| Formula | Space group | Case | Method | Remark | Result |
|---|---|---|---|---|---|
| BaRuAs (barium ruthenium arsenide) | P4/nmm, no. 129 | -1% biaxial strain parallel to (001) | r²SCAN | - | density of states N(E) averaged over approximately EF ± 0.2 eV 0.613 states/eV per atom; strain energy Es 2.152 meV atom⁻¹; mean in-plane normal stress in the tension-positive convention -1.194 GPa |
| Sc4Ge2Br3Cl | Cm | - | r²SCAN | - | density of states N(E) averaged over approximately EF ± 0.2 eV 0.108 states/eV per atom |
| Ta₂AsP | Pmc2₁, no. 26 | - | HSE06 | - | density of states N(E) averaged over approximately EF ± 0.2 eV 0.280 states/eV per atom |
| CdPt5As | P4/mmm | - | r²SCAN | - | density of states N(E) averaged over approximately EF ± 0.2 eV 0.411 states/eV per atom |
| CdPb₂As₂ (cadmium lead arsenide) | R-3m, no. 166 | same cell size and shape as CdSn₂As₂ | LDA | - | density of states N(E) averaged over approximately EF ± 0.2 eV 0.248 states/eV per atom |
| TaHfVN₃ (tantalum hafnium vanadium nitride) | P-6, no. 174 | - | r²SCAN | - | density of states N(E) averaged over approximately EF ± 0.2 eV 0.316 states/eV per atom; polarization-averaged intraband plasma energy 3.179 eV; ωp (basal plane) 2.890 eV; Drude plasma frequency for light polarized along c 3.689 eV; product of resistivity and electron mean free path, averaged over directions 19.91 10⁻¹⁶ Ω m²; basal-plane resistivity scaling figure of merit (ρ0λ) 25.70 10⁻¹⁶ Ω m² |
| Au-Al compound Au₃Al | P6₃/mmc, no. 194 | - | r²SCAN | - | density of states N(E) averaged over approximately EF ± 0.2 eV 0.305 states/eV per atom |
| B19 CdAu | Pmma, no. 51 | same cell size and shape as ZrAu | HSE06 | - | density of states N(E) averaged over approximately EF ± 0.2 eV 0.257 states/eV per atom; average Fermi velocity 13.12 10⁵ m/s |
| ZrMoS₃Te | P3m1, no. 156 | P = 4 GPa | HSE06+D3(BJ) | - | density of states N(E) averaged over approximately EF ± 0.2 eV 0.191 states/eV per atom; spin polarisation of the electronic states near the Fermi level 34.03 %; maximum local spin moment 0.363 Bohr magnetons |
| TaW₂MoAs₄ (tantalum tungsten molybdenum arsenide) | Amm2, no. 38 | - | r2SCAN+SOC | - | density of states N(E) averaged over approximately EF ± 0.2 eV 0.379 states/eV per atom |
| Pd-Cu-Ga compound PdCuGa₂ | P4/mmm, no. 123 | - | AM05 | - | density of states N(E) averaged over approximately EF ± 0.2 eV 0.220 states/eV per atom; average Fermi velocity 11.06 10⁵ m/s |
| Sr2Mg2PdPtSi4 | C222 | +0.75% biaxial strain in the (100) plane | r²SCAN | - | density of states N(E) averaged over approximately EF ± 0.2 eV 0.306 states/eV per atom; strain energy Es 1.122 meV atom⁻¹; mean in-plane normal stress in the tension-positive convention 1.288 GPa |
| SnGe (tin germanide) | P-6m2, no. 187 | - | PBEsol | - | density of states N(E) averaged over approximately EF ± 0.2 eV 0.051 states/eV per atom |
| Ti-Ir-Cu-Al compound TiIrCuAl₆ | P4mm, no. 99 | - | PBEsol | - | density of states N(E) averaged over approximately EF ± 0.2 eV 0.402 states/eV per atom; Voigt–Reuss–Hill shear modulus 54.24 GPa; VRH-averaged elastic modulus E 138.9 GPa; stiffness matrix element C11 213.4 GPa; stiffness matrix element C12 18.36 GPa; stiffness matrix element C13 76.62 GPa |
| VSn2Se6 | R-3 | - | rVV10 | not the ground state; doubtful | density of states N(E) averaged over approximately EF ± 0.2 eV 0.582 states/eV per atom; Voigt–Reuss–Hill shear modulus 14.34 GPa; VRH-averaged elastic modulus E 38.53 GPa; stiffness matrix element C11 92.79 GPa; stiffness matrix element C12 30.69 GPa; stiffness matrix element C13 28.69 GPa |
| Nb3Rh | Pm-3n | +2% biaxial strain in the (111) plane | MS1 | - | density of states N(E) averaged over approximately EF ± 0.2 eV 0.697 states/eV per atom; strain energy Es 11.30 meV atom⁻¹; mean in-plane normal stress in the tension-positive convention 5.483 GPa |